First-principles data

- HfF4 (-111), ligand transfer F* + HCl → Cl* + HF, which hands Cl to a top Hf atom (originally bonded to 6 F), 1.78 nm² cell: r2SCAN+rVV10 length of the new Cl-Hf bond in the product 2.32 Å